{"formula": "first transition state in the aqueous cleavage of the Si-Si bond of SiH(SiH3)(OH)-SiH3 (a cluster model of silicon) by water", "case": "3 further explicit waters, in pure water, associative path; at this point: Si-O forms and 2 H transfers", "xc": "ωB97M-V/SMD//B3LYP-D4", "Si-Si Wiberg bond order (bond to the leaving group)": 0.93, "intrinsic atomic orbital charge on the central Si [e]": 0.81, "intrinsic atomic orbital charge on the leaving Si [e]": 0.31, "Si-O Wiberg bond order (forming bond)": 0.43}
{"formula": "the aqueous cleavage of the In-O bond of In(OH)2(H2O)-OIn(OH)2(H2O) (a cluster model of In2O3) by Cl⁻", "case": "3 further explicit waters, etchant at 1 mol/L, a path on which the metal first binds the new group", "xc": "PBE0-D3(BJ)/SMD//B3LYP-D4", "remark": "this method missed its lab check; the metal has fewer neighbors than in many solids, so may react far more easily than its film; the metal may hold too few waters; ωB97M-V's barriers on metals are below measured ones; forms with a further bridge, which can be much lower, were left out", "Gibbs energy barrier at 25 °C (largest rise from the reactants or any minimum reached first) [kJ/mol]": 34.7, "log10 of the Eyring rate per bond in s⁻¹ (25 °C, 1 mol/L of etchant)": 6.7}
{"formula": "thermal ALD of Al3Ta on Al-terminated Al3Ta(110) from TaBr5, then Al(CH3)2Cl, then H2", "case": "doses: 10 Pa for 2 s then 100 Pa for 10 s then 100 Pa for 10 s, with 5 s purges", "xc": "a mean-field microkinetic model on rev-vdW-DF2 (worse than guessing on published processes)", "remark": "this model missed its lab check; saturation is unsure, as dense layers rebuild the surface; by-products leave only because the model's crowding weakens their binding; self-limited growth, with solid C favoured; the amount may depend on the film's assumed reach", "net Al growth per cycle (400 °C) [atoms/nm²]": 17, "net Ta growth per cycle (400 °C) [atoms/nm²]": 5.6}
{"formula": "MFM capacitor at V = 0 (film: Pca21 Hf0.5Zr0.5O2 (001), both electrodes: Pt (110))", "case": "8 cation planes thick, ordered alloy, fcc Pt strained to fit the film, abrupt single-domain model, polarization counted from cubic fluorite, at the interface that the polarization points toward", "xc": "r²SCAN+rVV10", "remark": "not checked against measurements; the electrode is strained by up to 5.7%; an electrode reconstructed; the film reconstructed here", "areal density of contacts from the film's Zr to the electrode's Pt [per nm²]": 12.6, "shortest length of contacts from the film's Zr to the electrode's Pt [Å]": 2.66, "mean length of contacts from the film's Zr to the electrode's Pt [Å]": 3.18}
{"formula": "amorphous MoO3, OH coverage 4.1 nm⁻² (native MoOx model)", "case": "bis(acetylacetonato)dioxomolybdenum adsorbed, in-plane cell area 1.46 nm²", "xc": "transition-state theory on ωB97M-V//r²SCAN+rVV10", "remark": "not checked against measurements; one patch of a glass that a learned potential made", "Arrhenius activation energy of molecular desorption (250 °C) [eV]": 1.52, "log10 of the rate constant of molecular desorption in s⁻¹ (150 °C)": 1.1, "log10 of the rate constant of molecular desorption in s⁻¹ (250 °C)": 4.6, "log10 of the rate constant of molecular desorption in s⁻¹ (350 °C)": 6.9, "log10 of the rate constant of molecular desorption in s⁻¹ (450 °C)": 8.6}
{"formula": "isolated Rh adatom on Cu(111) at an A step (square microfacet)", "xc": "RPBE", "remark": "the same calculation in r2SCAN+rVV10 missed its lab check on barriers; the adatom is metastable, as it's lower once it enters or rearranges the surface", "hopping barrier on the upper terrace [eV]": 0.092, "hopping barrier along the step's foot [eV]": 0.465, "barrier for descending the step by a hop, from its upper edge [eV]": 0.916, "Ehrlich-Schwoebel barrier by a hop (descent saddle less terrace saddle) [eV]": 0.732, "barrier for descending the step by exchange, from its upper edge [eV]": 0.096, "Ehrlich-Schwoebel barrier by exchange (descent saddle less terrace saddle) [eV]": -0.088}
{"formula": "O-site N in amorphous In-Ga mixed oxide ([In]:[Ga] = 1:1)", "case": "at an O position whose bonds measured 1.90 and 1.92 Å to Ga and 2.24 Å to In before the defect was introduced", "xc": "r²SCAN", "remark": "a learned potential made the glass; not checked against measurements, and a related check on crystals missed; a single hole may be bound too weakly; one site in one model; may include the glass's own relaxation; includes a lasting rearrangement of the glass", "effective correlation energy U [eV]": 0.05}
{"formula": "aqueous conversion of [Ce(C2O4)(H2O)6]⁺ (dodecahedral, doublet, ligand bound by 2 carboxyl O) to [Ce(C2O4)(H2O)5]⁺ (capped trigonal prismatic, doublet, ligand bound by 2 carboxyl O)", "case": "balanced by liquid water; ligand, in any protonation state: oxalate", "xc": "LC-ωPBE-D3(BJ)/SMD//B3LYP-D4 with no outer waters", "remark": "not checked against measurements", "standard Gibbs energy change at 25 °C [kJ/mol]": -0.7}